Q: What does r2SCAN meta-GGA give for the (112) surface of LiMg6GaO8 in P4/mmm?
A: The specific surface energy is 2.63 J/m².

Q: What does r2SCAN+rVV10 give for the (111) facet of Pd$_4$Cu$_3$Sb in P4/mmm?
A: The E$_{vac}$ − E$_F$ is 4.71 eV.

Task: estimate the r2SCAN meta-GGA result for the (110) facet of orthorhombic perovskite LaTmO$_3$.
Answer: specific surface energy 1.44 J/m²

Q: What does RPBE give for the (31$\bar{2}$) facet of Nb$_3$Mo$_7$ in C2/m?
A: The RPBE molecular adsorption energy of N$_2$ is -1.48 eV.

Q: What does r2SCAN+rVV10 give for AgMg2InS4 in Pmn21?
A: The formation energy is -1.10 eV/atom.

Q: What does evGW0 give for Sr$_4$(CN$_2$)N$_2$ in Pnma?
A: The calculated energy band gap is 2.49 eV.

Q: What does RPBE give for the (10$\bar{1}$) facet of TiTa$_2$C$_2$ in C2/c?
A: The ΔE_H (RPBE) is -0.884 eV.

Task: estimate the r2SCAN meta-GGA result for GdHg$_5$ in Cmmm.
Answer: net magnetization 0.00 Bohr magnetons per atom